First-principles data

orthorhombic disilicon dinitride oxide [Cmc21, No. 36], Cd_Si by DD-RSH-CAM (remark: the host's gap may be too wide) => (-2/-4) thermodynamic transition level above the valence band edge 7.22 eV, (-2/-4) thermodynamic transition level below the conduction band edge 0.89 eV
hydroxylated α-cristobalite SiO2(101) (single silanols, 4.9 OH/nm²), Hf atom (in C2H5Cl2HfO2; bonded to 2 O and 2 Cl, and to 2 O of the surface) of the adsorbed product of the step O-HfCl3* + glycol → O-HfCl2(OCH2CH2OH)* + HCl (earlier: HfCl4 binds at O-H and loses Cl as HCl), θ = 0.61 nm⁻² by r²SCAN ΔSCF on r²SCAN+rVV10 geometries (remark: its lab check passed, but had no case like this; its calibration, in a metal, may not carry over; the product may have lower forms; less sure for a transition metal in a compound) => Hf 4f7/2 BE (vs. E_vac of the adsorbate-free surface, one-point calibration to experiment) 22.94 eV
reaction Ta((CH3)3CN)(N(CH3)2)3(g) + 3 AlH3(N(CH3)3)(g) → Al3Ta(s) + (CH3)3CNH2(g) + 3 N(CH3)3(g) + 3 CH3NCH2(g) + 5 H2(g) by ωB97M-V with measured sublimation enthalpies and rev-vdW-DF2's formation energy of the solid (remark: this method missed its lab check) => change in enthalpy on reaction, ΔH, at 298 K 2.78 eV
bixbyite In2O3 [Ia-3], W on In's site next to interstitial O, charge +1, on the In site with 6 O at 2.13 to 2.23 Å, atom: W with 7 O at 1.84 to 2.30 Å, part of the defect by r²SCAN => net Bader charge on W in the ground state 3.02 e
free pair of neutral krypton and technetium atoms, pair energy minus the sum of the isolated-atom energies, lowest state found by scalar-relativistic r²SCAN (remark: not checked against measurements) => two-body interaction energy at 0.3 Å separation 9580.4 eV, two-body interaction energy at 0.35 Å separation 6405.5 eV, two-body interaction energy at 0.4 Å separation 4507.8 eV, two-body interaction energy at 0.45 Å separation 3256.7 eV, two-body interaction energy at 0.5 Å separation 2322.1 eV, two-body interaction energy at 0.6 Å separation 1263.4 eV
Cu2O(100) with 5.6 bridging OH per nm² (a model of copper's native oxide), reaction Ru(tmm)(CO)3 → Ru(tmm)(CO)2* + CO (Ru(tmm)(CO)3 = tricarbonyl(trimethylenemethane)ruthenium) at a full inhibitor layer of aniline (bound by aniline + OH* → C6H6N* + H2O; 4.2 per nm²), 1.43 nm² cell, gas at 10 Pa by transition-state theory on r²SCAN+rVV10 (remark: not checked against measurements; from a constrained structure, not a true saddle; with estimated vibrations) => log10 of the attempt frequency for reaction from the adsorbed state in s⁻¹ at 250 °C 12.4, log10 of the rate constant from the adsorbed state in s⁻¹ at 250 °C -27.8
the aqueous cleavage of the Ge-H bond of Ge(OH)3-H by water, 3 further explicit waters, in pure water, an alternative to the lowest path found, direct path with no adduct by PBE0-D3(BJ)/SMD//B3LYP-D4 (remark: this method missed its lab check; ωB97M-V's barriers for Ge and SiGe are far above those from measured etch rates) => activation free energy at 25 °C (largest rise from the reactants or any earlier minimum) 136.1 kJ/mol
SiH4 adsorbed on bare GaAs(110), coverage 0.74 per nm², intact by rev-vdW-DF2//r²SCAN+rVV10 (remark: the same calculation in r2SCAN+rVV10 missed its lab check) => electronic adsorption energy ΔE_ads, exothermic negative -0.29 eV
gas-phase ion-pair formation e⁻ + Te(vinyl) → Te⁻ + C2H3⁺ + e⁻ by CCSD(T)//ωB97X-D3(BJ) (remark: not checked against measurements) => E_th (thermochemical, 0 K) 9.35 eV
gaseous HfF(OH)3, name: fluorotrihydroxohafnium by B2GP-PLYP-D3(BJ)//ωB97X-D3(BJ) (remark: not checked against measurements) => vertical ionization potential 11.44 eV, adiabatic ionization potential 11.01 eV
a vacancy of O at the 180° domain wall on (100) in polar orthorhombic (Pca21) HfO2, with the tetragonal pattern kept and the polar layers in register, charge +2, defect at (0.25, 0.75, 0.25) of the non-polar parent's cell, 3-fold O site, one defect per 51 Å² of wall, wall moving with oxygen staying in its cation tetrahedron by PBEsol on r²SCAN+rVV10 geometries (remark: not checked against measurements; depends on the cell's width) => clean-wall barrier for an equal wall area 0.321 eV
W on free-standing pristine 1L 1H-MoS2 under +2% biaxial strain (tensile) by RPBE on r²SCAN+rVV10 geometries (remark: the same calculation in r2SCAN+rVV10 missed its lab check; a lower state that displaces an atom of the sheet isn't counted) => adsorption energy at the most stable site, relative to the isolated atom (positive = bound) 3.46 eV
InGaZnO4 [P2/m], Ag on Ga's site, Ga and Zn ordered in rows, charge 0 by r²SCAN (remark: such values missed their lab check, which had only other elements) => Ga 2p binding energy shift relative to defect-free bulk in the initial-state approximation (single atom 3.1 Å from the defect centre) 0.04 eV, Zn 2p ΔBE (initial state, defective minus perfect crystal, 2-atom average at 3.1 Å from the defect center) 0.10 eV, Ga 2p ΔBE (initial state, defective minus perfect crystal, 2-atom average at 3.4 Å from the defect center) -0.14 eV, mean Zn 2p BE shift vs. defect-free bulk in the initial-state approximation (2 atoms 3.4 Å from the defect centre, lower-valued of 2 groups at this distance) -0.09 eV, initial-state Zn 2p core-level binding energy shift relative to the pristine crystal, averaged over 2 atoms at 3.4 Å from the defect center (higher value of 2 inequivalent site types at that distance) -0.03 eV, In 3d binding energy shift relative to defect-free bulk in the initial-state approximation (single atom 3.7 Å from the defect centre) 0.08 eV
dissociation step N2(a) → 2 N(a) over Rh(111) with an adlayer of 7.9 NH per nm², A = 1.01 nm² by rev-vdW-DF2 (remark: the layer rearranges into a higher form than its reference, and a lower one may exist) => r‡(N–N), breaking bond 1.85 angstrom, TS imaginary mode frequency with a frozen slab (absolute value) 547 cm⁻¹, q_Bader(ads) at the TS -1.08 e, ΔE_ZPE‡ for the forward reaction -0.07 eV
reaction TaO2I(g) + e⁻ → TaOI⁺(g) + O(g) + 2e⁻ by CCSD(T)//ωB97X-D3(BJ) (remark: not checked against measurements) => E_th (thermochemical, 0 K) 14.70 eV
a free-standing (001) film of 2 cation layers cut from monoclinic (P21/c) ZrO2, in-plane lattice relaxed, with areas as cut, bare by r²SCAN+rVV10 (remark: this method missed its lab check; the film left that phase as it relaxed, and what it became depends on the search) => cation layer 1–2 spacing change vs. bulk (layer 1 at surface, avg. of both sides) -7.5 %
the fourth transition state in the aqueous cleavage of the Si-Si bond of SiF-Si under the dimer of a nine-atom cage cut from Si(100) and capped with H (a cluster model of silicon) by HF2⁻, 3 further explicit waters, etchant at 1 mol/L, associative path; at this point: 2 H transfers by B3LYP-D4/C-PCM => Si–Si distance to the leaving group 6.350 angstrom, modulus of the imaginary frequency ω_i 657 cm⁻¹
seventh transition state in the aqueous cleavage of the Si-N bond of Si(NH2)F2-NHSiH3 (a cluster model of silicon nitride) by F⁻, 3 further explicit waters, etchant at 1 mol/L, associative path; at this point: Si-N breaks by ωB97M-V/SMD//B3LYP-D4 => Wiberg bond index of the Si–N bond to the leaving group 0.16, IAO charge on the central Si atom 1.92 e, IAO-derived partial atomic charge on the N being displaced -0.98 e
gas-phase DEA reaction TaCl4 + e⁻ → TaCl3 + Cl⁻ by ωB97M-V//ωB97X-D3(BJ) (remark: not checked against measurements; a ground state's spin is unsure; spin-contaminated) => E_th (thermochemical, 0 K) 0.68 eV
gas-phase dissociative electron attachment e⁻ + Nb(vinyl)Cl4 → Nb(vinyl)Cl3 + Cl⁻ by PBE0-D3(BJ)//ωB97X-D3(BJ) (remark: not checked against measurements) => E_th (thermochemical, 0 K) -0.41 eV
Ir(CH2CHCH2)(ads) → Ir(CH2CCH2)(ads) + H(ads) on Si-terminated IrSi(011) (axes b < a < c) by RPBE//rev-vdW-DF2 (remark: this method puts whole depositions too far uphill) => surface reaction energy ΔE, each adsorbate in its own cell 1.03 eV
Ba-doped polar orthorhombic HfO2 (Pca2₁) with Ba on 3.12% of cation sites and charge-compensating vacancies on 1.56% of O sites, (001) film, in-plane biaxial strain +2%, a single quasi-random Hf31BaO63 configuration by r²SCAN (remark: not checked against measurements) => average clamped static dielectric constant 25.4, out-of-plane static relative permittivity of the film, strain-clamped 26.6, mean electronic dielectric constant 4.66, κ along the long axis a (static, fixed strain) 21.1, b-axis static k value at fixed strain 28.4, polar-axis (c) static dielectric constant, strain-clamped 26.6
beta-silicon nitride, Pt_Si, charge +1, spin 1/2, about Cs symmetry, nucleus: N with 2 Si at 1.72 to 1.74 Å and 1 Pt at 1.96 Å, 1.96 Å from the atom with the most spin, mean of 2 alike by r²SCAN on HSE06 geometries => C_Q(¹⁴N) 3.57 MHz, local spin population from Voronoi analysis 0.134 electrons
amorphous ternary oxide containing indium and zinc in a mole ratio of 1 to 2, In atom (with a share of the trapped electrons; neighbours O at 2.08, 2.13, 2.20 and 2.26 Å; nearest metal In at 2.82 Å; 4.81 Å from the defect) at an O vacancy holding one H (charge -1; as H on metal; the missing O was bonded to 1 In and 2 Zn; nearest metals Zn at 1.8 Å, Zn at 2.0 Å, In at 2.2 Å, In at 3.2 Å and Zn at 3.3 Å) by HSE06 on r²SCAN geometries (remark: such values missed their lab check, which had only other elements; a learned potential made the glass; it may ionize in a larger cell; metals trap two of the electrons, and in HSE06 such forms are almost never as stable as charge +1) => ¹¹⁵In C_Q 254 MHz, η (EFG) 0.83
amorphous Hf2Si2O5N2, reaction Si-O + HF → Si-F + H-O of one molecule with one Si-O bond, at one 1.64 Å bond picked for a low transition state and for a low product, with the attacked Si bonded to 3 O and 1 N, and the leaving O to 1 Si and 2 Hf at angles of 90° and 138° to the bond by rev-vdW-DF2 on r²SCAN+rVV10 geometries (remark: not checked against measurements; a learned potential made the glass; the search is unsure in glasses with a metal) => energy of the pre-reaction complex relative to the gas-phase molecule and the bare glass -0.50 eV
cubic carbon [Fd-3m, No. 227], Au_i, lowest-energy structure on the migration pathway by HSE (remark: the same calculation in r2SCAN missed its lab check) => lowest principal value of the defect elastic dipole, q = -1, Fermi energy at the valence-band maximum (expansion positive) 57.5 eV, second-largest principal value of the elastic dipole tensor P_ij at q = -1 with the Fermi level at the valence band edge (positive sign for expansion) 65.2 eV, P_1 in the -1 charge state for E_F = E_v (elastic dipole principal values ordered P_1 ≥ P_2 ≥ P_3, positive for dilatation of the crystal) 100.7 eV
gaseous Hf(NMe2)3(OiPr), name: tris(dimethylamido)(isopropoxo)hafnium by ωB97M-V//ωB97X-D3(BJ) => N 2p weight in the hole orbital created by vertical ionization 69 %, H 1s weight in the hole orbital created by vertical ionization 18 %, Hf 5d weight in the hole orbital created by vertical ionization 6 %, root-mean-square radius of the orbital emptied on vertical ionisation 1.7 angstrom
bare Cu(111), surface Cu atom (bonded to 9 Cu, and to 2 C of the adsorbate; 0.1 Å above the adsorbate-free surface's top heavy atom) beside intact adsorbed hexafluoroacetylacetone (enol), coverage 1.14 per nm² by PBEsol ΔSCF on r²SCAN+rVV10 geometries (remark: its lab check passed, but had no case like this) => Cu 2p3/2 BE (vs. E_F, one-point calibration to experiment) 932.82 eV, copper 2p3/2 core-electron binding energy shift (ΔCEBE) from the same level in the substrate 0.01 eV
SO2 adsorbed on silicon (100)-(2×1) terminated with one Cl per dimer atom, coverage 0.85 per nm², reacted: 1 of its O on 1 Si, its S on 1 Si, inserted into a surface bond, and in the surface 1 Si-Si bond opened by RPBE-D3//r²SCAN+rVV10 (remark: not checked against measurements; other products may be lower) => adsorption energy of the reacted state relative to the gas-phase molecule (negative if exothermic) 0.32 eV
amorphous InGaZnO_x (In/Ga/Zn molar ratio 2/1/1), O atom (bonded to 1 Ga and 3 Zn; 2.86 Å from the defect) at an O vacancy holding one H (charge +1; as H on metal; the missing O was bonded to 2 Ga and 1 Zn; nearest metals Ga at 1.9 Å, Zn at 1.9 Å, Ga at 2.4 Å, Ga at 2.4 Å and Ga at 3.4 Å) by HSE06 on r²SCAN geometries (remark: such values missed their lab check; a learned potential made the glass) => ¹⁷O QCC (C_Q) -3.01 MHz
SrTiO3(001) (tetragonal phase, TiO2 termination, no adsorbates), etch step *Ti + *OH + HF(g) → *Ti-F + H2O(g) (HF turning OH into H2O, with its F going to Ti; once the site has reacted with 1 HF), cell area 1.21 nm² by rev-vdW-DF2//r²SCAN+rVV10 (remark: not checked against measurements; no saddle was found; the barrier from the intact adsorbed state is unknown) => effective barrier including desorption, defined as the largest rise from any state to a later state 0.43 eV
body-centered cubic W(110) covered by a thin melt-quenched TiN overlayer, layer areal density 44 atoms/nm², average of 2 samples, 114 Å² in-plane cell by PBEsol + SOC + Boltzmann transport (remark: the same calculation in r2SCAN missed its lab check; a learned potential made the layer; so thin a layer can crystallize, which makes the result depend on the cell) => non-specularity 1 − p of electron scattering (0 if specular) 0.689, one surface's contribution to (ρ − ρ_0)d in a thick film, averaged over all current directions 10.86 μΩ cm nm, surface-scattering contribution to the resistivity–thickness product per surface, thick-film limit, current along [001] 12.80 μΩ cm nm, surface-scattering contribution to the resistivity–thickness product per surface, thick-film limit, current along [1-10] 8.92 μΩ cm nm